Computed values

1. Mg<sub>4</sub>Al<sub>3</sub>GaAs<sub>4</sub>O<sub>4</sub> [P1]: r²SCAN+D3(BJ)-ATM calculated direct gap E<sub>g</sub>,dir 1.833 eV
2. CaMgTe<sub>2</sub> (calcium magnesium telluride) [R-3m]: r2SCAN meta-GGA min. optical phonon freq. at Γ (imag. as negative) 80.20 cm^-1, orientation-averaged phonon thermal conductivity at 300 K 3.191 W/(m·K), phonon thermal conductivity perpendicular to the c-axis at 300 K 2.921 W/(m·K), lattice contribution to the c-axis thermal conductivity at 300 K 3.731 W/(m·K), mean κ<sub>lat</sub> of the monoisotopic crystal at T = 300 K 3.248 W/(m·K)
3. NbTi2Ru3 [P4/mmm]: DFT (PBEsol) mean atomic volume 14.6 Å³ per atom
4. RbKAuSb (rubidium potassium gold antimonide) [Ama2]: r2SCAN meta-GGA mean atomic volume 36.0 Å³ per atom
5. In<sub>3</sub>SbTe<sub>2</sub> [I4/mmm]: r²SCAN-L ΔH<sub>f</sub> -0.29 eV atom⁻¹
6. Pb<sub>2</sub>AuI<sub>7</sub> (lead gold iodide) [P-1]: r2SCAN meta-GGA (remark: doubtful) electron effective mass m* 0.77 m_0
7. ZnHfN<sub>2</sub> (zinc hafnium nitride) [R-3m]: r2SCAN meta-GGA D<sub>calc</sub> 8.227 g cm⁻³, nearest-neighbor distance averaged over all atoms 1.906 Å, lattice parameter a 3.316 Å, lattice parameter c 17.29 Å, minimum pair distance r<sub>min</sub> around Zn sites 1.810 Å
8. Cd-Al compound Cd<sub>5</sub>Al<sub>3</sub> [P4/mmm], on the lattice of Ag5Al3: MS-B86bl mean density of states in a window of roughly ±0.2 eV centred on E<sub>F</sub> 0.374 states/eV per atom
9. LuBrI<sub>2</sub> [P2<sub>1</sub>/m]: rVV10 (remark: without LO-TO splitting) maximum zone-center phonon frequency (no LO-TO splitting) 156 cm^-1
10. Ta-Pt-Cu-Al compound TaPtCuAl [F-43m]: DFT-LDA calculated energy gap 0.00 eV
11. Rh2ZnAl [P4/mmm]: DFT (PBEsol) elastic stiffness constant C<sub>13</sub> 151.9 GPa, elastic stiffness constant C<sub>33</sub> 311.2 GPa, elastic stiffness constant C<sub>44</sub> 119.6 GPa, intraband plasma frequency ω<sub>p</sub> (isotropic average) 5.879 eV, free-carrier plasma energy in the ab plane 6.025 eV, Drude ħω_p (c-axis component) 5.577 eV
12. LaPt<sub>2</sub>As<sub>2</sub> (lanthanum platinum arsenide) [I4/mmm]: DFT (PBEsol) ΔH<sub>f</sub> -0.91 eV atom⁻¹
13. Ge<sub>2</sub>STe [Cm]: HSE06 hybrid DFT mean atomic volume 24.5 Å³ per atom
14. Nb-Sc-Zn compound Nb<sub>3</sub>Sc<sub>2</sub>Zn [P4/mmm]: r²SCAN+SOC mean atomic volume 18.8 Å³ per atom
15. TiAu2 [I4/mmm], +2.4% uniaxial strain along [100], other dimensions held: DFT (PBEsol) mean density of states in a window of roughly ±0.2 eV centred on E<sub>F</sub> 0.617 states/eV per atom, avg. Fermi velocity v<sub>F</sub> 2.000 10⁵ m/s, spin polarization near the Fermi level 32.04 %, maximum site-projected spin moment 0.239 μ_B, E<sub>strained</sub> − E<sub>unstrained</sub> 5.212 meV per atom, uniaxial tensile stress (negative in compression) 4.182 GPa
16. GaBiO<sub>4</sub> (gallium bismuth oxide) [Cmmm], +6.75% shear strain between [100] and [001]: BEEF-vdW (remark: doubtful) min. optical phonon freq. at Γ (imag. as negative) 83.69 cm^-1
17. 2H-SiC, -4.5% uniaxial strain along [0001]: vdW-DF2 E<sub>strained</sub> − E<sub>unstrained</sub> 36.43 meV per atom, uniaxial tensile stress (negative in compression) -23.77 GPa
18. Cd<sub>3</sub>PBrI<sub>2</sub> [Pm]: MACE-MPA-0+D3(BJ) (machine-learned potential) ΔH<sub>f</sub> -0.62 eV atom⁻¹
19. YAgTe<sub>2</sub> (yttrium silver telluride) [C2/m]: PET-OMAD-S (machine-learned potential) Voigt–Reuss–Hill shear modulus 21.51 GPa, VRH Young's modulus 56.84 GPa, polycrystalline Poisson's ratio ν (Hill average) 0.321, longitudinal wave speed c<sub>L</sub> in a polycrystal 3.450 km/s, speed of sound (shear waves, polycrystal) 1.771 km/s, θ<sub>D</sub>^el 196.0 K
20. SnSi<sub>11</sub> (tin silicide) [P3m1]: GFN1-xTB (tight binding) (remark: doubtful: the gap is so narrow that the bands may be crossed or inverted) calculated direct gap E<sub>g</sub>,dir 0.442 eV
21. BaNbRhAs<sub>2</sub> (barium niobium rhodium arsenide) [I-4m2]: AM05 ΔH<sub>f</sub> -0.79 eV atom⁻¹
22. Ca<sub>3</sub>STe<sub>2</sub> [I4/mmm], on the lattice of Sr3STe2: HSE06 hybrid DFT calculated energy gap 2.85 eV
23. Nb-V-W compound NbVW [P4/nmm]: DFT (PBEsol) elastic stiffness constant C<sub>33</sub> 331.4 GPa, elastic stiffness constant C<sub>44</sub> 31.26 GPa, intraband plasma frequency ω<sub>p</sub> (isotropic average) 6.585 eV, free-carrier plasma energy in the ab plane 7.237 eV, Drude ħω_p (c-axis component) 5.034 eV, orientation-averaged ρλ product 5.978 10⁻¹⁶ Ω m²
24. CuLi₂RbSe₂ [I4mm, no. 107]: DFT (PBEsol) electron effective mass m* 0.35 m_0